## pyridine adsorbed on Ru(0001), with a quarter layer of O in hcp hollows (2×2), non-dissociative adsorption, θ = 0.99 nm⁻²
r²SCAN+rVV10 results
shortest interfacial N-Ru bond, adsorbate N to substrate Ru: 2.21 angstrom
largest-magnitude change in C-N bond length on adsorption (signed): 0.013 angstrom